formula	symmetry	system	functional	remark	A_dip(¹⁸¹Ta) (A∥ = A_iso + 2A_dip) [MHz]
HfO2	Pca21	Ta on Hf's site, charge -2, spin 1/2, about C1 symmetry, nucleus: Ta with 6 O at 2.06 to 2.37 Å, part of the defect and with the most spin	DD-PBE0 on HSE06 geometries	transition-metal guests' couplings missed their lab check; this charge is never the stable one; the electron may be partly the host's own; the orbital term is left out, and may be large; the isotropic part lacks core polarization	47.2